[r2SCAN+rVV10] clean Si(111)-2×2 with adatoms, reaction GaCl3(g) → GaCl2* + Cl* (dissociative adsorption; GaCl2 goes to the Si rest atom and Cl to the Si adatom) at an adatom and the nearest rest atom (bare Si and bare Si), 1.54 nm² cell (remark: not checked against measurements): adsorption energy before reaction (negative if bound) = -2.19 eV, overall reaction energy, from the separated reactants to the product = -2.53 eV